Ti2WIn intermetallic (space group P4/mmm), neutral W vacancy, 32-atom cell, chemical potentials of the pure elements by PBEsol => defect formation energy 2.25 eV
Pd2AuSn intermetallic (space group P4/mmm), neutral Au vacancy, 32-atom cell, chemical potentials of the pure elements by r2SCAN => defect formation energy 0.50 eV